Simulation summary

| Compound | Space group | Theory | Result |
|---|---|---|---|
| tetragonal Y2Pd5Sn2 | P4/mmm | r2SCAN meta-GGA | shear modulus μ 30.3 GPa; E 83.5 GPa; Poisson ratio (ν) 0.38; theoretical density 8.87 g cm⁻³; bulk modulus −V(∂P/∂V) 111 GPa; universal elastic anisotropy (AU) 0.69 |
| orthorhombic Tl4TeSe2 | Cmcm | r²SCAN+rVV10 | imaginary part of the interband dielectric function at 3 eV 9.8; imaginary part of the interband dielectric function at 5 eV 8.0 |
| orthorhombic LiMoSiO4 | Cmcm | r²SCAN+U | electron effective mass along c 0.77 m_0; electron effective mass along [100] 1.9 m_0; electron effective mass me* along the b direction 2.4 m_0 |
| orthorhombic Ti3NbMn4 | Pmmm | r2SCAN meta-GGA | volume 13.7 Å^3/atom |